GaF$_{3}$(01-12) + 1 GaF$_{3}$ unit, reaction Ga* + 3 F* + 3 Si(CH3)3(OCH3)(g) → Ga(OCH3)3(g) + 3 SiF(CH3)3(g) at the added Ga atom (originally bonded to 6 F), 2.01 nm² supercell / ωB97M-V//r2SCAN+rVV10 (remark: r2SCAN+rVV10 missed its lab check on which materials etch) / energy change of the overall reaction per etched atom 2.05 eV
TiN (space group Fm-3m), Sb migration by the vacancy mechanism, on N's site, paired with a vacancy of N, rich limits set by the pure elements or spontaneous vacancies, ignoring other compounds / optB86b-vdW on r2SCAN geometries (remark: the same calculation in r2SCAN missed its lab check; diffusion in real samples may be far faster) / Q with thermal equilibrium vacancies (Ti-rich limit) 2.82 eV / Q with thermal equilibrium vacancies (N-rich limit) 5.33 eV
gas-phase oxidative addition of H$_{2}$S to Rh(CH$_{2}$CHCH$_{2}$)(CO) to form RhH(CH$_{2}$CHCH$_{2}$)(SH)(CO) / r2SCAN-D4//ωB97X-D3(BJ) (remark: the same calculation in ωB97M-V missed its lab check on transition metals' reaction enthalpies) / molar reaction enthalpy Δ$_{r}$H at T = 298 K -116.4 kJ mol⁻¹
decomposition of surface-bound CH$_{3}$OH to surface-bound CH$_{3}$O and H on Mo(321) with 6.3 coadsorbed Br atoms per nm², supercell area of 1.11 nm² / RPBE//rev-vdW-DF2 (remark: any barrier to entering the layer is left out) / TS energy vs. gas-phase reactant 0.54 eV